Formula  System  Theory  Remark  Quadrupole coupling C_Q of ¹¹⁵In [MHz]  Field-gradient asymmetry η
amorphous InGaZnO4 of low density (5.24 g/cm³)  In atom (with a share of the trapped electrons; neighbours O at 2.10, 2.12, 2.16 and 2.27 Å; nearest metal In at 2.67 Å; 4.92 Å from the defect) at interstitial H (charge -1; as a hydroxyl; nearest metals Ga at 2.6 Å, In at 2.7 Å, In at 2.7 Å, In at 2.9 Å and Zn at 3.0 Å)  LAK on r²SCAN geometries  such values missed their lab check, which had only other elements; a learned potential made the glass; metals trap two of the electrons, and in HSE06 such forms are almost never as stable as charge +1; includes a lasting rearrangement of the glass  -223  0.34